Computed values

With r2SCAN on HSE06 geometries, we obtain for N on O's site in bixbyite In2O3 (space group Ia-3) (charge +3, spin 1, about C1 symmetry, nucleus: In with 5 O at 2.06 to 2.37 Å and 1 N at 2.32 Å, 2.32 Å from the atom with the most spin) (remark: the isotropic part lacks core polarization) a ¹¹⁵In isotropic hyperfine constant of -35.2 MHz and an anisotropic ¹¹⁵In hyperfine interaction constant b (A∥ = a + 2b) of 5.14 MHz.
With HSE06, we obtain for a vacancy on the Zn sublattice (VZn) in monoclinic InGaZnO4 (space group P2/m) (Ga and Zn ordered in rows, charge -1, spin 1/2, about Cs symmetry, nucleus: In with 6 O at 2.13 to 2.21 Å, 2.2 Å from the atom with the most spin) (remark: this charge is never the stable one; the isotropic part lacks core polarization) a ¹¹⁵In isotropic hyperfine constant of -138 MHz and an anisotropic ¹¹⁵In hyperfine interaction constant b (A∥ = a + 2b) of -0.76 MHz.